Crystal; Symmetry; Method; E_f [eV atom⁻¹]
tetragonal K3Ni2Cl7 (potassium nickel chloride); I4/mmm, #139; r2SCAN+U; -1.62
orthorhombic ScVPt2Sn2 intermetallic; Pmn21, #31; r²SCAN; -0.82
orthorhombic La3CoBi intermetallic; Cmmm, #65; r2SCAN+rVV10; -0.52
monoclinic Ag3TcBr6Cl2; C2/m, #12; r2SCAN+rVV10; -0.53
orthorhombic Ba3Pd2Cu intermetallic; Pnma, #62; r²SCAN; -0.40
monoclinic RbCdScS3 (rubidium cadmium scandium sulfide); P21/m, #11; r2SCAN+rVV10; -1.54
orthorhombic La4GaNTe; Cmcm, #63; r2SCAN+rVV10; -1.12
triclinic Ta8Nb5 intermetallic; P-1, #2; r²SCAN; -0.01